Calculated properties

GaVC2 (space group P6_3mc) by PET-MAD-S 1.6 (machine-learned potential) => bulk modulus 172 GPa
wurtzite MgO (11-20), 9.9 Å thick layer by PBEsol => VBM depth below vacuum 5.70 eV; vs observed: MgO (Fm-3m): ionisation energy 9.1 eV (UPS)
2H-AlN (10-10), 8.1 Å thick layer by PBEsol => mean nearest-neighbor separation 1.823 angstrom, geometric slab thickness excluding atomic radii 6.202 angstrom, minimum atomic pair distance r_min 1.768 angstrom
TiSi4C5 (space group R3m), neutral C vacancy (V_C) (site 5 of 5), cell size N_atoms = 40 by PBEsol => calculated max. energy gap near EF 0.690 eV, calculated E_LUMO − E_HOMO 0.000 eV
CdGeAs2 (space group Amm2) by PBE+D3 => density of states within about 0.4 eV of the Fermi energy 0.286 states/eV per atom
PX-phase PbTiO3, vanadium at the Ti position, x_V = 12.5% by r2SCAN => net magnetic moment of the simulation cell (spin only) 1 Bohr magnetons, highest spin moment of any atom 0.960 Bohr magnetons
YSbI6 (space group R3), two-dimensional crystal, 1L by r2SCAN+D3(BJ) => VBM depth below vacuum 6.49 eV
InGa2As3 (space group Cmc21), (110) surface, 4.0 Å film by PET-OMAD-S (machine-learned potential) => γ_surf 0.48 J/m2
α-PbO2-type ZnF2, Cu at the Zn position (Cu_Zn), x_Cu = 12.5% by vdW-DF-C09 => net magnetic moment of the simulation cell (spin only) 1 Bohr magnetons, highest spin moment of any atom 0.707 Bohr magnetons
Zr4CN3 (space group Pm-3m) by rSCAN (remark: doubtful: it includes the strain energy of another functional's geometry) => E_form -1.81 eV atom⁻¹
In3GaSe2S2 (space group P3m1), neutral S vacancy (site 1 of 2), 32-atom cell, from the pure elements by LDA (remark: doubtful: it includes the strain energy of another functional's geometry) => formation energy E_f 2.70 eV
Al6Sb4AsP (space group P2), Ge substituting for Sb (site 1 of 2), 1 in 8 by PBE => calculated max. energy gap near EF 0.710 eV, calculated E_LUMO − E_HOMO 0.000 eV
Mg2Zn2SiGeS8 (space group C2/m), Li at the Zn position (Li_Zn), 1-in-4 replacement by r2SCAN => energy of substitution 0.15 eV
CsNa3O2 (100) (space group C2/m), 6.7 Å thick layer by PBEsol => electron affinity 1.38 eV
Cd2SSe (space group R3m), neutral antisite S on the Se sublattice (S_Se), cell size N_atoms = 28 by PBE => calculated max. energy gap near EF 0.936 eV, calculated E_LUMO − E_HOMO 0.936 eV
AlGa2B3N6 (010) (space group Cm), 12.9 Å thick layer by LDA (remark: doubtful: the cells may differ in a second way, such as a distortion that only some of them made, so their differences needn't come from the stated change) => electron affinity 3.35 eV
Cu (space group Fm-3m), (001) surface, 7.1 Å film by PBE => density of states within about 0.2 eV of the Fermi energy 0.320 states/eV per atom
ZrTiO4 (space group Pmn21), (100) surface, 3.9 Å film by rigid-ion Morse (force field) => γ_surf 0.83 J/m2
CaGa2Sb2 (space group R-3m) by rSCAN => density of states within about 0.2 eV of the Fermi energy 0.047 states/eV per atom
hexagonal La2O3, F at the O position (F_O) (4-fold site), 1-in-18 replacement by rev-vdW-DF2 (remark: doubtful: it includes the strain energy of another functional's geometry) => energy of substitution 1.02 eV
TaSeS (space group R3m), two-dimensional crystal, 1L by LDA => calculated energy band gap 0.00 eV; vs observed: bulk TaSeS (1T, P-3m1): band gap 0 eV (a metal, no gap)
AuTl2 (space group I4/mcm) by PET-OMAD-S (machine-learned potential) => E_form -0.01 eV atom⁻¹
ZnCdV2O7 (space group C2) by r2SCAN => conduction-band effective mass 2.00 m₀
Na2BiSbO6 (space group R3), Cd at the Na position (Cd_Na) (site 2 of 2), 1-in-8 replacement by PBEsol (remark: doubtful: it includes the strain energy of another functional's geometry) => energy of substitution 0.96 eV
In2PAs (space group P-4m2), neutral As self-interstitial (As_i), cell size N_atoms = 32 by PBE => max. displacement of host atoms 1.161 angstrom
Zn2Al3 (space group C2/m) by PBEsol => calculated energy band gap 0.00 eV
ZrPtSi2 (space group Pmn21) by MACE-MPA-0 (machine-learned potential) => polycrystalline shear modulus in the Voigt-Reuss-Hill approximation 44.47 GPa, Young's modulus (Voigt–Reuss–Hill average) 121.4 GPa
KInS2 (space group R-3m), (11-20) surface, 7.9 Å film by PBEsol => VBM depth below vacuum 5.10 eV
CeLaAl2Si2 (space group Imm2) by PBEsol (remark: doubtful: it includes the strain energy of another functional's geometry) => E_form -0.62 eV atom⁻¹
ScAl2Ga3As6 (space group P31m), Ti at the Al position (Ti_Al), 1-in-6 replacement by r2SCAN (remark: doubtful) => net magnetic moment of the simulation cell (spin only) 1 Bohr magnetons
NbP (space group I4_1md), neutral Li interstitial (Li_i), 36-atom cell, P-rich growth conditions by LDA (remark: doubtful: it includes the strain energy of another functional's geometry) => formation energy E_f 0.77 eV
K4Na2Al2As3P (space group Cm) by PBEsol (remark: doubtful: it includes the strain energy of another functional's geometry) => E_form -0.55 eV atom⁻¹